First-principles data

1. bare NiAl(110), F atom (bonded to 2 Al of the surface) of reacted SF4 (split into S (on Al and Ni), 2 × F (on Al and Ni) and 2 × F (on Al)), coverage 1.08 per nm²: PBEsol ΔSCF on r²SCAN+rVV10 geometries (remark: its lab check passed, but had no case like this; other products may be lower) core-level F 1s binding energy (from the Fermi level, calibrated to one measured line) 685.01 eV
2. amorphous SiO2 surface at a coverage of 4.1 OH per nm², F atom (bonded to Si of the surface) of reacted WF6 (split into F5W (on O) and F (on Si)), adsorption density 0.69 nm⁻²: PBEsol ΔSCF on r²SCAN+rVV10 geometries (remark: its lab check passed, but had no case like this; one small patch, and a learned potential made the glass; the surface is metastable, as it has a lower form; other products may be lower) core-level F 1s binding energy (from the vacuum level of the adsorbate-free surface, calibrated to one measured line) 692.40 eV